- interfacial W in the Ru(0001)/Ti-TiN(111) coincidence interface (Ti-terminated TiN), 1 solute per 1.01 nm², 16:13 surface unit cell match, twist angle 13.9°, TiN strain 0.3% and 0.3%: RPBE (remark: the same calculation in r2SCAN missed its lab check; an idealized interface, with no sites tried inside the TiN; the conductor would break within itself first) effect of solute on work of separation, per solute atom, Rice-Wang (positive = cohesion-enhancing, negative = embrittling), Ru-side fracture surface carrying the solute -0.30 eV
- W at the Ru(0001)/bcc Ta(110) coincidence interface, 1 solute per 0.76 nm², 6:5 surface unit cell match, twist angle 19.5°, Ta strain 0.2% and -1.8%: DFT (PBEsol) (remark: the same calculation in r2SCAN missed its lab check; an idealized interface, with no sites tried inside the Ta; the conductor would break within itself first) effect of solute on work of separation, per solute atom, Rice-Wang (positive = cohesion-enhancing, negative = embrittling), Ta-side fracture surface carrying the solute 2.37 eV
- interstitial N at the coincidence interface of tetragonal WSi2(110) with N-terminated TiN(111), 1 solute per 0.71 nm², 4:9 surface unit cell match, twist angle 0.2°, TiN strain 1.2% and 0.4%: RPBE (remark: the same calculation in r2SCAN missed its lab check; an idealized interface, with no sites tried inside the TiN; the fracture surfaces are metastable) effect of solute on work of separation, per solute atom, Rice-Wang (positive = cohesion-enhancing, negative = embrittling), TiN-side fracture surface carrying the solute 0.32 eV
- P substituting for Al at the Σ11 (113)[1-10] symmetric tilt grain boundary in L12 Al3Sc, one solute atom per 1.11 nm²: DFT (PBEsol) (remark: not checked against measurements) effect of solute on work of separation, per solute atom, Rice-Wang (positive = cohesion-enhancing, negative = embrittling), ground-state solute site on either fracture surface -0.86 eV
- hydrogen at the [1-10] tilt Σ3 (111) symmetric coincidence-site-lattice grain boundary in BCC Mo, 1 solute atom per 0.69 nm²: r2SCAN meta-GGA (remark: only its sign was checked against measurements) effect of solute on work of separation, per solute atom, Rice-Wang (positive = cohesion-enhancing, negative = embrittling), ground-state solute site on either fracture surface -0.31 eV, areal change in separation energy caused by the solute, for the most favorable site on either fracture surface -0.07 J m⁻²
- W at the coincidence interface of Ru(0001) with Al-terminated α-Al2O3(0001), one solute atom per 0.76 nm², matched at 3:1 surface cells, rotated by 30°, Al2O3 strained by -1.6% and -1.6%: DFT (PBEsol) (remark: the same calculation in r2SCAN missed its lab check; an idealized interface, with no sites tried inside the Al2O3; the cell's two interfaces act on each other across the thin layer) effect of solute on work of separation, per solute atom, Rice-Wang (positive = cohesion-enhancing, negative = embrittling), Ru-side fracture surface carrying the solute 0.04 eV
- C atom at the [1-210]-axis symmetric tilt grain boundary on the (10-12) plane of hcp Ru, 1 solute atom per 0.69 nm²: RPBE (remark: only its sign in r2SCAN was checked against measurements) Rice-Wang ΔW_sep per solute, no solute migration to a better surface site after cleavage (< 0 embrittling) -0.34 eV
- substitutional Sn on the Al site at the Σ3 (112)[1-10] symmetric tilt grain boundary of CsCl-type RuAl, 1 solute atom per 0.87 nm²: RPBE (remark: not checked against measurements) effect of solute on work of separation, per solute atom, Rice-Wang (positive = cohesion-enhancing, negative = embrittling), ground-state solute site on either fracture surface -1.39 eV
- O atom at the [1-100]-axis symmetric tilt grain boundary on the (11-21) plane of hcp Ti, 1 solute atom per 0.74 nm²: r2SCAN meta-GGA (remark: only its sign was checked against measurements; the host has moments that may be an artifact) effect of solute on work of separation, per solute atom, Rice-Wang (positive = cohesion-enhancing, negative = embrittling), ground-state solute site on either fracture surface -0.08 eV, areal change in separation energy caused by the solute, for the most favorable site on either fracture surface -0.02 J m⁻²
- Cu substituting for Co at the coincidence interface of Si-terminated CoSi2(111) with N-terminated WC-type TaN(0001), 1 solute per 0.86 nm², 7:12 surface unit cell match, twist angle 10.9°, TaN strain -2.2% and -2.2%: r2SCAN meta-GGA (remark: this method missed its lab check; an idealized interface, with no sites tried inside the TaN; a lower structure may exist; the clean interface may be only metastable; the conductor would break within itself first; the fracture surfaces are metastable) effect of solute on work of separation, per solute atom, Rice-Wang (positive = cohesion-enhancing, negative = embrittling), CoSi₂-side fracture surface carrying the solute -0.38 eV, W_sep(segregated) − W_sep(clean) per unit area, solute on the CoSi₂ fracture surface -0.07 J m⁻²
- Ru at the coincidence interface of Mo(110) with Ti-terminated TiN(111), one solute atom per 0.98 nm², matched at 14:13 surface cells, rotated by 0.8°, TiN strained by 0.2% and -2.7%: DFT (PBEsol) (remark: the same calculation in r2SCAN missed its lab check; an idealized interface, with no sites tried inside the TiN) effect of solute on work of separation, per solute atom, Rice-Wang (positive = cohesion-enhancing, negative = embrittling), Mo-side fracture surface carrying the solute 0.03 eV
- C at the fcc Cu Σ9 (221)[1-10] symmetric tilt GB, 1 solute atom per 0.77 nm²: DFT (PBEsol) (remark: only its sign in r2SCAN was checked against measurements) effect of solute on work of separation, per solute atom, Rice-Wang (positive = cohesion-enhancing, negative = embrittling), ground-state solute site on either fracture surface 0.29 eV
- Cl substituting for Si at the coincidence interface of tetragonal MoSi₂(110) with Ti-terminated TiN(111), 1 solute per 0.71 nm², 4:9 surface unit cell match, twist angle 0.1°, TiN strain 0.9% and 0.6%: r2SCAN meta-GGA (remark: this method missed its lab check; an idealized interface, with no sites tried inside the TiN; the conductor would break within itself first) effect of solute on work of separation, per solute atom, Rice-Wang (positive = cohesion-enhancing, negative = embrittling), TiN-side fracture surface carrying the solute -4.88 eV, W_sep(segregated) − W_sep(clean) per unit area, solute on the TiN fracture surface -1.10 J m⁻²
- Mn_Al substitutional defect at the (112) symmetric [1-10]-tilt grain boundary in θ-CuAl₂, 1 solute atom per 0.83 nm²: DFT (PBEsol) (remark: not checked against measurements; the fracture surfaces are metastable) Rice-Wang ΔW_sep per solute, no solute migration to a better surface site after cleavage (< 0 embrittling) 0.85 eV
- Sb-for-Si substitution at the (211) twin boundary in C11b WSi₂, 1 solute atom per 0.85 nm²: RPBE (remark: not checked against measurements) effect of solute on work of separation, per solute atom, Rice-Wang (positive = cohesion-enhancing, negative = embrittling), ground-state solute site on either fracture surface -2.01 eV
- interstitial N at the (101) twin boundary in MnP-type NiSi, one solute atom per 1.01 nm²: RPBE (remark: not checked against measurements; the fracture surfaces are metastable) effect of solute on work of separation, per solute atom, Rice-Wang (positive = cohesion-enhancing, negative = embrittling), ground-state solute site on either fracture surface -1.17 eV
- interstitial C at the coincidence interface of B20 CoSi(001) with Ta-terminated WC-type TaN(0001), 1 solute per 1.54 nm², 8:21 surface unit cell match, twist angle 0°, TaN strain -0.5% and -1.5%: DFT (PBEsol) (remark: the same calculation in r2SCAN missed its lab check; an idealized interface, with no sites tried inside the TaN; the interface was relaxed in a higher electronic state; a lower, rearranged form isn't counted; the conductor would break within itself first) effect of solute on work of separation, per solute atom, Rice-Wang (positive = cohesion-enhancing, negative = embrittling), CoSi-side fracture surface carrying the solute 1.18 eV
- interstitial O at the metastable form of the coincidence interface of C54 TiSi2(001) with N-terminated TiN(111), 1 solute per 1.38 nm², 7:19 surface-cell coincidence, twist 4.2°, TiN strain -3.1% and -3.6%, axes set so that a < b < c: DFT (PBEsol) (remark: the same calculation in r2SCAN missed its lab check; an idealized interface, with no sites tried inside the TiN; the clean interface may be only metastable; the fracture surfaces are metastable; the conductor would break within itself first) effect of solute on work of separation, per solute atom, Rice-Wang (positive = cohesion-enhancing, negative = embrittling), TiSi₂-side fracture surface carrying the solute -2.55 eV
- interstitial hydrogen atom at the commensurate interface between tetragonal MoSi₂(110) and the N-terminated (0001) surface of WC-type TaN, 1 solute per 0.71 nm², 4:9 surface unit cell match, twist angle 0.1°, TaN strain 2.8% and 2.5%: DFT (PBEsol) (remark: the same calculation in r2SCAN missed its lab check; an idealized interface, with no sites tried inside the TaN; the fracture surfaces are metastable) effect of solute on work of separation, per solute atom, Rice-Wang (positive = cohesion-enhancing, negative = embrittling), TaN-side fracture surface carrying the solute -0.56 eV
- cobalt at the Σ5 (210)[001] symmetric tilt grain boundary in bcc niobium, 1 solute atom per 0.98 nm²: DFT (PBEsol) (remark: only its sign in r2SCAN was checked against measurements; the two sides sheared, so it depends on the coverage) Rice-Wang ΔW_sep per solute, no solute migration to a better surface site after cleavage (< 0 embrittling) 0.72 eV
- N interstitial located at the Sigma 11 (113)[1-10] symmetric tilt boundary in fluorite NiSi₂, 1 solute atom per 0.72 nm²: RPBE (remark: not checked against measurements) Rice-Wang ΔW_sep per solute, no solute migration to a better surface site after cleavage (< 0 embrittling) -0.59 eV
- Sn segregated at the Σ5 (210)[001] symmetric tilt grain boundary in fcc Ir, 1 solute atom per 0.83 nm²: RPBE (remark: only its sign in r2SCAN was checked against measurements; the fracture surfaces are metastable) effect of solute on work of separation, per solute atom, Rice-Wang (positive = cohesion-enhancing, negative = embrittling), ground-state solute site on either fracture surface -2.00 eV
- Cl substituting for Sc at the coincidence interface of Al₃Sc(111) with N-terminated TiN(111), 1 solute per 0.87 nm², 1:4 surface unit cell match, twist angle 0°, TiN strain -3.4% and -3.4%: RPBE (remark: the same calculation in r2SCAN missed its lab check; an idealized interface, with no sites tried inside the TiN; the conductor would break within itself first) effect of solute on work of separation, per solute atom, Rice-Wang (positive = cohesion-enhancing, negative = embrittling), Al₃Sc-side fracture surface carrying the solute -1.87 eV
- substitutional Si on the Al site at the Σ3 (111)[1-10] symmetric tilt grain boundary of CsCl-type RhAl, 1 solute atom per 0.61 nm²: RPBE (remark: not checked against measurements; the fracture surfaces are metastable) effect of solute on work of separation, per solute atom, Rice-Wang (positive = cohesion-enhancing, negative = embrittling), ground-state solute site on either fracture surface -0.56 eV
- Co at the Σ7 symmetric tilt grain boundary of bcc W with boundary plane (321) and tilt axis [-111], 1 solute atom per 0.94 nm²: DFT (PBEsol) (remark: only its sign in r2SCAN was checked against measurements) effect of solute on work of separation, per solute atom, Rice-Wang (positive = cohesion-enhancing, negative = embrittling), ground-state solute site on either fracture surface 0.02 eV
- substitutional Si on the Ir site at the Σ3 (111)[1-10] symmetric tilt grain boundary of CsCl-type IrAl, 1 solute atom per 0.62 nm²: r2SCAN meta-GGA (remark: not checked against measurements; the fracture surfaces are metastable) Rice-Wang ΔW_sep per solute, no solute migration to a better surface site after cleavage (< 0 embrittling) -1.81 eV, change in the Griffith work of interfacial separation due to the solute (solute left at the site where cleavage finds it) -0.47 J m⁻², energy to transfer the solute from a substitutional site in bulk IrAl to the free-surface site where cleavage leaves it -4.26 eV
- interstitial C at the RuAl(110)/Ta-terminated WC-type TaN(0001) interface, 1 solute per 1.51 nm², 6:10 surface unit cell match, twist angle 24.7°, TaN strain 1.6% and -0.5%: r2SCAN meta-GGA (remark: this method missed its lab check; an idealized interface, with no sites tried inside the TaN; a lower, rearranged form isn't counted; the host has moments that may be an artifact; the conductor would break within itself first) effect of solute on work of separation, per solute atom, Rice-Wang (positive = cohesion-enhancing, negative = embrittling), RuAl-side fracture surface carrying the solute 0.21 eV, W_sep(segregated) − W_sep(clean) per unit area, solute on the RuAl fracture surface 0.02 J m⁻²
- thorium at the coincidence-lattice interface of iridium (111) with the nitrogen-terminated (0001) face of WC-type TaN, 1 solute per 1.02 nm², 16:13 surface unit cell match, twist angle 13.9°, TaN strain 2.7% and 2.7%: r2SCAN meta-GGA (remark: this method missed its lab check; an idealized interface, with no sites tried inside the TaN; the fracture surfaces are metastable) effect of solute on work of separation, per solute atom, Rice-Wang (positive = cohesion-enhancing, negative = embrittling), TaN-side fracture surface carrying the solute -0.40 eV, W_sep(segregated) − W_sep(clean) per unit area, solute on the TaN fracture surface -0.06 J m⁻²
- O at the Rh(111)/β-Si₃N₄(0001) coincidence interface, 1 solute per 1.56 nm², 25:3 surface unit cell match, twist angle 30°, Si₃N₄ strain 2% and 2%: DFT (PBEsol) (remark: the same calculation in r2SCAN missed its lab check; an idealized interface, with no sites tried inside the Si3N4) effect of solute on work of separation, per solute atom, Rice-Wang (positive = cohesion-enhancing, negative = embrittling), Rh-side fracture surface carrying the solute -1.02 eV
- Al at the coherent interface of Cu(111) with two sheets of h-BN, one solute atom per 0.66 nm², matched at 1:1 surface cells, rotated by 0°, BN strained by 0.7% and 0.7%: r²SCAN+rVV10 (remark: the same calculation in r2SCAN missed its lab check; an idealized interface, with no sites tried inside the BN; may not be fully relaxed) effect of solute on work of separation, per solute atom, Rice-Wang (positive = cohesion-enhancing, negative = embrittling), Cu-side fracture surface carrying the solute -0.13 eV, change in work of separation per unit area (solute on the Cu fracture surface) -0.03 J m⁻²
- O at the Mo(110)/β-Si₃N₄(0001) coincidence interface, 1 solute per 1.05 nm², 15:2 surface unit cell match, twist angle 19.5°, Si₃N₄ strain 3.6% and 1.5%: DFT (PBEsol) (remark: the same calculation in r2SCAN missed its lab check; an idealized interface, with no sites tried inside the Si3N4; the fracture surfaces are metastable) effect of solute on work of separation, per solute atom, Rice-Wang (positive = cohesion-enhancing, negative = embrittling), Mo-side fracture surface carrying the solute -1.48 eV
- Cu segregated at the Σ3 (111)[1-10] symmetric tilt grain boundary in fcc Al, 1 solute atom per 0.83 nm²: DFT (PBEsol) (remark: only its sign in r2SCAN was checked against measurements) Rice-Wang ΔW_sep per solute, no solute migration to a better surface site after cleavage (< 0 embrittling) 0.11 eV